First-principles data

hexagonal silicon carbide (P6₃mc, #186), substitutional Bi on the Si site at the (3,1) single Shockley stacking fault on the (0001) plane, 4H polytype, Zhdanov numbers counted towards the Si face, charge +1 by r²SCAN (VASP) -> Bader charge of Bi (on the site nearest the fault plane) 1.3 e, shortest Bi-C distance (on the site nearest the fault plane) 2.136 Å, displacement of Bi off its site (on the site nearest the fault plane) 0.00 Å, Bader charge of Bi (far from the fault) 1.3 e, shortest Bi-C distance (far from the fault) 2.139 Å, displacement of Bi off its site (far from the fault) 0.00 Å
Pt(111)/a-ZrO₂/Pt(111), Zr atom (bonded to 5 O at 2.01 to 2.46 Å and 1 Pt at 2.67 Å; 2.5 Å into the amorphous ZrO2 from the electrode's outer plane) in a stack by r2SCAN (remark: one small model of the interface) -> Bader charge of Zr (ground state) 2.51 e, gain of electrons on the atom with a core hole (in the bands within about 1 eV of the Fermi level) 0.18